Calculated properties

crystal, case, functional, result
gaseous Se(NH2)(NHtBu), name: amido(tert-butylamido)selenium, ωB97M-V//ωB97X-D3(BJ), Se 4p character of the orbital vacated on vertical ionization 85 %; N 2p character of the orbital vacated on vertical ionization 7 %; hole-orbital RMS radius (vertical ionisation) 1.6 Å
gaseous SeCl(OtBu), name: (tert-butoxo)chloroselenium, ωB97M-V//ωB97X-D3(BJ), Se 4p character of the orbital vacated on vertical ionization 74 %; Cl 3p character of the orbital vacated on vertical ionization 14 %; O 2p character of the orbital vacated on vertical ionization 6 %; hole-orbital RMS radius (vertical ionisation) 1.7 Å